formula, space group, system, method, remark, result
β-silicon nitride, -, hafnium at the silicon position (Hf(Si)), r²SCAN with HSE06 band edges, such peaks were too low in GaN, emission peak if radiative (hole capture at charge -1) 3.55 eV
ferroelectric orthorhombic zirconia, -, potassium interstitial (K(i)), r²SCAN with HSE06 band edges + a polaron self-interaction correction, a lower state may be missing; the carriers may be the host's own; such peaks were too low in GaN, emission peak if radiative (hole capture at charge 0) 3.22 eV
ordered Hf0.5Zr0.5O2, "P2_1, monoclinic", "nitrogen at the oxygen position (N(O)), an ordered alloy, on the 2a site with 2 Zr + 1 Hf + 1 O neighbours at a mean 2.21 Å", r²SCAN with HSE06 band edges, such peaks were too low in GaN; this method missed its lab check on levels, emission peak if radiative (electron capture at charge 0) 2.46 eV